Calculated properties

indium cluster (n = 6) on a monolayer MoSe2 support (unreacted adsorbed state) was studied in r²SCAN+rVV10 (remark: this method missed its lab check; a larger cell may hold a lower, longer shape), where its energy of the heaped or upright form less the flat-lying form equals 0.03 eV.
Zn_6 on clean β-Si3N4(0001) (unreacted adsorbed state) was studied in HSE06+D3(BJ)//r²SCAN+rVV10 (remark: the same calculation in r2SCAN+rVV10 missed its lab check; the surface is metastable, as it has a lower form; the flat form isn't level), where its energy of the heaped or upright form less the flat-lying form equals 0.96 eV.
Within r²SCAN+rVV10, a 4-atom Re cluster on α-cristobalite SiO2(101) with 4.9 F per nm² (unreacted with the surface) (remark: this method missed its lab check; rests on an intact structure that is metastable against reacting with the surface) is found to have an energy of the heaped or upright form less the flat-lying form of -0.09 eV.
the clean TiC(100) surface with an adsorbed Zn_5 cluster (unreacted adsorbed state) was studied in PBEsol (remark: the same calculation in r2SCAN+rVV10 missed its lab check), where its energy of the heaped or upright form less the flat-lying form equals -0.09 eV.